Calculated properties

formula & case & functional & remark & integrated IR absorption intensity per cell, polarised along the surface normal [km/mol] \\
\hline
α-cristobalite SiO2(101) with 4.9 single silanols per nm² & band of the C-C stretch of CH bonded to two C and Hf (the lower in wavenumber of 2 such; 2 modes per cell) at the reacting site after the step O-Hf(C5H5)2Cl* + H2O → O-Hf(C5H5)2(OH)* + HCl (earlier: HfCp2Cl2 binds at O-H and loses Cl as HCl), 1.6 nm² cell & rev-vdW-DF2 & not checked against measurements; the product may have lower forms & 3.2 \\
(111)-oriented silicon with hydrogen surface termination outside the reaction site & band of the scissor of SiH2 bonded to two Si (one mode per cell) at the reacting site after the step Si2H6(g) → Si2H5* + H* (at two neighbouring top atoms (bare Si and bare Si)), simulation cell of 1.2 nm² & r2SCAN+rVV10 & not checked against measurements; the product may have lower forms & 6.9 \\
NH2/NH-terminated β-Si3N4(10-10) (4.5 NH2 nm⁻², 4.5 NH nm⁻²) & band of the symmetric N-H stretch of hydrogen-bonded NH2 bonded to Si (one mode per cell) at the reacting site after the step N-H* + SiMe3(NMe2) → N-SiMe3* + HNMe2, simulation cell of 1.3 nm² & r2SCAN+rVV10 & not checked against measurements; the product may have lower forms & 4.0 \\
pristine Ru(0001) slab & band of the W-Cl stretch of Cl bonded to W (one mode per cell) at the reacting site after the step WCl4* → WCl3* + Cl* (earlier: WCl5 dissociates at its bond to Cl), simulation cell of 1.0 nm² & rev-vdW-DF2 & not checked against measurements; the product may have lower forms & 25 \\